compound, case, theory, remark, result
an isolated pair of neutral Sc and Sn atoms, "lowest electronic state found, relative to the separate atoms", scalar-relativistic Hartree-Fock, not checked against measurements, interaction energy (1.2 Å apart) 78.96 eV; interaction energy (1.3 Å apart) 54.88 eV; interaction energy (1.4 Å apart) 38.14 eV; interaction energy (1.5 Å apart) 26.38 eV; interaction energy (1.6 Å apart) 18.42 eV; interaction energy (1.8 Å apart) 9.259 eV
amorphous-phase InGaZnO4, "O atom (bonded to 3 Ga and 1 Zn; 2.65 Å from the defect) at an O vacancy holding one H (charge +1; as H on metal; the missing O was bonded to 1 In, 2 Ga and 1 Zn; nearest metals Ga at 1.9 Å, Zn at 2.1 Å, In at 2.3 Å, Ga at 2.5 Å and Ga at 2.9 Å)", r2SCAN, such values missed their lab check; a learned potential made the glass, quadrupole coupling C_Q of ¹⁷O -3.01 MHz; field-gradient asymmetry η 0.77
gaseous MoO2(OMe)2, name: dimethoxodioxomolybdenum, CCSD(T)//ωB97X-D3(BJ), not checked against measurements, vertical ionization energy 10.87 eV; adiabatic ionization energy 10.30 eV; vertical electron affinity -0.17 eV; adiabatic electron affinity 1.29 eV; anion vertical detachment energy 2.10 eV
gas-phase reaction HfCp2Cl2 + Si(NH2)4 → Hf(NHSi(NH2)3)CpCl2 + CpH, second reactant: a molecular model of an amino group; surface modeled: silicon nitride, ωB97X-D3(BJ), -, Hf-C distance (reacting bond in the first reactant) 2.48 Å; Hf-C Mayer bond order (reacting bond in the first reactant) 1.80; Hirshfeld charge on the Hf in the first reactant 0.51 e; H-N distance (reacting bond in the second reactant) 1.01 Å; H-N Mayer bond order (reacting bond in the second reactant) 0.95
HfCp(NMe2)3 adsorbed on α-cristobalite SiO2(101) with 4.9 single silanols per nm², "coverage 0.61 per nm², intact", r2SCAN+rVV10, this method missed its lab check, adsorption energy (negative if bound) -1.15 eV
"hydroxylated monoclinic HfO2(-111), with 2.3 terminal OH and 2.3 bridging OH per nm²", "surface O atom (bonded to 3 Hf, and to Si of the adsorbate; 1.0 Å below the adsorbate-free surface's top heavy atom) beside intact adsorbed Si2Cl6, coverage 0.76 per nm²", PBEsol ΔSCF on r2SCAN+rVV10 geometries, "its lab check passed, but had no case like this; partly dissociated, with a bond stretched by over 18%; at best metastable, as a reacted form is lower", "core-level O 1s binding energy (from the vacuum level of the adsorbate-free surface, calibrated to one measured line) 536.09 eV; core-level O 1s binding-energy shift (relative to the substrate's own line) 0.75 eV"
dissociation of adsorbed SiH3Cl into adsorbed SiH2Cl and an adsorbed H atom on Si-terminated MnP-type RhSi(011) (axes b < a < c), -, rev-vdW-DF2, this method missed its lab check, activation barrier from the adsorbed reactant 0.18 eV; energy of the transition state relative to the gas-phase reactant -0.43 eV
D022 Ni3V, -, PBEsol, not checked against measurements, ballistic conductance per area (across the (001) plane) 0.648 ×10¹⁵ S/m²; ballistic conductance per area (across the (100) plane) 0.616 ×10¹⁵ S/m²; ballistic conductance per area (across the (110) plane) 0.654 ×10¹⁵ S/m²; ballistic conductance per area (across the (101) plane) 0.618 ×10¹⁵ S/m²; ballistic conductance per area (across the (111) plane) 0.654 ×10¹⁵ S/m²; ballistic conductance per area (mean over all planes) 0.642 ×10¹⁵ S/m²